First-principles data

## SnCdS2 in P-6m2
rev-vdW-DF2 results
formation energy: -0.35 eV per atom

## CuPt-ordered In0.5Al0.5P in R3m
GFN1-xTB (tight binding) results
configurational energy (P-4m2 ordering taken as zero): -0.515 meV atom⁻¹

## Rb2PbO3 in Cmc21
PW91 results
computed direct gap Eg,dir: 1.343 eV

## Ca2CrAs2O9 in P21/m
PBE+U results
magnetization M: 0.14 Bohr magnetons per atom

## In3GaSb2P2 in Cmm2
DFT (r2SCAN) results
volume per atom: 28.7 Å3/atom

## aluminum antimonide (AlSb)
DFT (r2SCAN) results
B0: 56 GPa
experimental value: bulk modulus 59.3 GPa (sphalerite, 300 K, from elastic constants, ultrasonic wave propagation)

## GeSiCSn in Pmn2_1, +1% uniaxial strain along [001]
hybrid DFT (HSE06) results
computed direct gap Eg,dir: 0.869 eV

## RuCoNiSi6 in P3m1
PET-OMat-S (machine-learned potential) results
G_Hill: 39.28 GPa
VRH Young's modulus: 108.5 GPa
elastic constant C11: 194.1 GPa
elastic constant C12: 117.8 GPa
elastic constant C13: 131.3 GPa
elastic constant C33: 220.7 GPa

## Ba3ZrTi2O9 in Pmm2, at 10 GPa
rigid-ion Morse (force field) results
remark: doubtful
volume per atom: 12.8 Å3/atom

## BiInMn2O6 in R3
PBE+U results
volume per atom: 12.4 Å3/atom

## Sn3TeSSe4 in Cm
DFT (PBEsol) results
computed energy gap: 0.32 eV

## Ca3Pb in Pm-3m, +1% biaxial strain in the (110) plane
DFT (r2SCAN) results
remark: doubtful: the average over energy may be far from the value at the Fermi level itself, and can even change the other way
DOS near EF (about ±0.2 eV): 0.418 states/eV per atom
mean Fermi speed: 1.451 10⁵ m/s

## elpasolite K2NaFeF6
DFT (r2SCAN) results
highest spin moment of any atom: 4.236 μB

## Rb2Mn6O13 in C2/m
PBE+U results
formation energy: -1.77 eV per atom

## Zn4ZrSb2As2 in P4/mmm, -3% biaxial strain in the (001) plane
DFT (r2SCAN) results
remark: doubtful
energy relative to the unstrained structure: 16.48 meV atom⁻¹

## Pb2CrO4 in I4_1/acd
DFT (r2SCAN) results
highest spin moment of any atom: 2.400 μB